Ag2CdSiS4 (space group I-42m) by r²SCAN -> C11 80.0 GPa, C12 58.2 GPa, C13 55.2 GPa, C33 80.5 GPa, C44 19.5 GPa, C66 25.2 GPa
Ca7H12Cl2 (space group P-6) by r²SCAN -> C11 96.3 GPa, C12 25.3 GPa, C13 24.0 GPa, C33 104 GPa, C44 38.2 GPa
LiInP2O7 (space group P21) by r²SCAN -> C46 -9.4 GPa
ordered Ga0.25Al0.75N (space group Cm) by r²SCAN -> C44 124 GPa, C55 136 GPa, C66 119 GPa, C15 16.5 GPa, C25 -15.4 GPa, C35 -14.3 GPa
FeIn2AlO6 (space group R3) by r2SCAN+U and HSE06 -> C11 360 GPa, C12 164 GPa, C13 109 GPa, C33 255 GPa, C44 83.4 GPa, C14 14.6 GPa
Sr2InGaO5 (space group Cmc2_1) by r²SCAN -> C11 258 GPa, C12 80.2 GPa, C13 57.6 GPa, C22 200 GPa, C23 72.9 GPa, C33 142 GPa
AgAlP2S6 (space group Fdd2) by r²SCAN -> C11 25.2 GPa, C12 21.7 GPa, C13 14.4 GPa, C22 39.6 GPa, C23 25.6 GPa, C33 97.1 GPa
CaLaMnCrO6 (space group Pc) by r2SCAN+U and HSE06 -> C46 1.4 GPa